First-principles data

MnHfN2 (P3m1), on the lattice of ZnHfN2 | r2SCAN+rVV10 | density of states within about 0.2 eV of the Fermi energy: 0.162 states/eV per atom | mean Fermi velocity ⟨vF⟩: 1.981 10⁵ m/s | spin polarisation in the vicinity of the Fermi level: 42.71 % | maximum atom-resolved spin moment: 3.899 Bohr magnetons